| Crystal | Space group | Case | Method | Remark | Result |
|---|---|---|---|---|---|
| (110)-oriented AlCuNiNb surface | F-43m | 10.6 Å film | MGGAC | - | average DOS within approximately ±0.2 eV of the Fermi level 0.418 states/eV per atom |
| (100)-oriented AuNiPdTi surface | I-4m2 | 11.5 Å film | optB86b-vdW | - | average DOS within approximately ±0.2 eV of the Fermi level 0.712 states/eV per atom |
| RhTi | - | (001)-oriented slab, about 8 Å thick, with Ir for the outermost Rh | r²SCAN | - | average DOS within approximately ±0.2 eV of the Fermi level 0.694 states/eV per atom |
| In3NSb2 | I-4m2 | - | PBEsol | - | average DOS within approximately ±0.2 eV of the Fermi level 0.345 states/eV per atom |
| Al4NiRh5 | P4/mmm | - | r2SCAN+rVV10 | - | average DOS within approximately ±0.2 eV of the Fermi level 0.337 states/eV per atom; spin polarization around the Fermi energy -46.42 %; highest spin moment of any atom 1.094 μB |
| (10-11)-oriented Ni8Ta5 surface | R-3m | 12.2 Å film | optB88-vdW | - | average DOS within approximately ±0.2 eV of the Fermi level 0.937 states/eV per atom |
| Co4Pt2Cu | R-3m | (11-20) surface, 3.9 Å film | optB88-vdW | - | average DOS within approximately ±0.2 eV of the Fermi level 1.297 states/eV per atom; spin polarization around the Fermi energy -67.48 %; highest spin moment of any atom 1.944 μB |
| Co3Fe2 | - | (0001)-oriented slab, about 8 Å thick ({111} on the underlying cubic axes), with Mn for the outermost Co | PBEsol+SOC | - | average DOS within approximately ±0.2 eV of the Fermi level 1.070 states/eV per atom; highest spin moment of any atom 3.763 μB; maximum absolute site-resolved orbital moment m_orb 0.077 μB |
| (0001)-oriented Pt3IrSb8 surface | R-3 | 7.5 Å film | vdW-DF2 | - | average DOS within approximately ±0.2 eV of the Fermi level 0.577 states/eV per atom |
| CoAsS (cobalt arsenic sulfide) | Pmn2_1 | (010)-oriented surface, 4.5 Å film | r2SCAN+SOC | - | average DOS within approximately ±0.2 eV of the Fermi level 0.511 states/eV per atom |
| Al3CuMg3Ge2 | P-62m | - | LDA | - | average DOS within approximately ±0.2 eV of the Fermi level 0.314 states/eV per atom |
| (110)-oriented Zn2Hf3 surface | P4/mmm | 4.6 Å film | WC | - | average DOS within approximately ±0.2 eV of the Fermi level 1.159 states/eV per atom |
| AuAsTe | - | (010)-oriented slab, about 8 Å thick (on the ordered crystal's own axes), with Bi for the outermost As | rVV10 | - | average DOS within approximately ±0.2 eV of the Fermi level 0.409 states/eV per atom |
| (11-20)-oriented WNb3CN3 surface | P3m1 | 7.3 Å film | BEEF-vdW | - | average DOS within approximately ±0.2 eV of the Fermi level 0.561 states/eV per atom |
| (110)-oriented GaCoZr4 surface | P4/mcc | 9.2 Å film | HSE06 | - | average DOS within approximately ±0.2 eV of the Fermi level 0.820 states/eV per atom |
| CaAl4 | I4/mmm | (100) surface, 6.4 Å film | HSE06 | - | average DOS within approximately ±0.2 eV of the Fermi level 0.420 states/eV per atom |
| (11-20)-oriented AgPdPt2Mg4 surface | R-3m | 4.5 Å film | HSE06 | doubtful | average DOS within approximately ±0.2 eV of the Fermi level 0.302 states/eV per atom |
| (100)-oriented NiTiGe2 surface | P4/nmm | 3.7 Å film | r²SCAN | - | average DOS within approximately ±0.2 eV of the Fermi level 0.918 states/eV per atom |
| Zn5Cu4Pd | - | (110)-oriented slab, about 8 Å thick, with Mg for the outermost Zn | HSE06 | doubtful | average DOS within approximately ±0.2 eV of the Fermi level 0.304 states/eV per atom |
| TiHf2Te6 | C2/m | atomically thin sheet, 1 layer | LDA | - | average DOS within approximately ±0.2 eV of the Fermi level 0.358 states/eV per atom |
| (010)-oriented CuPdLa2 surface | Amm2 | 3.9 Å film | vdW-DF-cx | - | average DOS within approximately ±0.2 eV of the Fermi level 1.197 states/eV per atom |
| (110)-oriented Zn4AgLa5 surface | P4/mmm | 7.9 Å film | PBEsol | doubtful: the cells may differ in a second way, such as a distortion that only some of them made, so their differences needn't come from the stated change | average DOS within approximately ±0.2 eV of the Fermi level 0.996 states/eV per atom |
| (110)-oriented Pb3Au surface | I-42m | 8.5 Å film | r²SCAN | doubtful | average DOS within approximately ±0.2 eV of the Fermi level 0.554 states/eV per atom |
| Sc2SiSe | R-3m | - | MS-B86bl | - | average DOS within approximately ±0.2 eV of the Fermi level 0.204 states/eV per atom; ⟨vF⟩ 5.419 10⁵ m/s |
| NiTi2As | P2_1/m | - | LDA | - | average DOS within approximately ±0.2 eV of the Fermi level 0.897 states/eV per atom |
| (110)-oriented GaRuCrV surface | F-43m | 8.4 Å film | rev-vdW-DF2 | doubtful | average DOS within approximately ±0.2 eV of the Fermi level 0.761 states/eV per atom; spin polarization around the Fermi energy -8.37 %; highest spin moment of any atom 3.106 μB |
| (010)-oriented CoTa5 surface | Cmmm | 19.9 Å film | r²SCAN | - | average DOS within approximately ±0.2 eV of the Fermi level 0.923 states/eV per atom |
| SnTaSe2 | P-6m2 | - | rVV10 | - | average DOS within approximately ±0.2 eV of the Fermi level 0.420 states/eV per atom; ⟨vF⟩ 4.628 10⁵ m/s |
| (10-10)-oriented Ni2RhBa2 surface | R-3m | 3.7 Å film | r²SCAN | doubtful: a label or description may not fit the structure that was computed | average DOS within approximately ±0.2 eV of the Fermi level 0.915 states/eV per atom; spin polarization around the Fermi energy -19.25 %; highest spin moment of any atom 0.757 μB |
| (10-10)-oriented Co3Zr2Hf surface | P-3m1 | 11.5 Å film | PBEsol | - | average DOS within approximately ±0.2 eV of the Fermi level 0.931 states/eV per atom; spin polarization around the Fermi energy -1.55 %; highest spin moment of any atom 0.552 μB |
| (100)-oriented CuSrO2 surface | Cmcm | 7.2 Å film | HSE06 | - | average DOS within approximately ±0.2 eV of the Fermi level 0.225 states/eV per atom |
| (100)-oriented ZnCu2Au surface | I4/mmm | 5.6 Å film | HSE06 | - | average DOS within approximately ±0.2 eV of the Fermi level 0.265 states/eV per atom |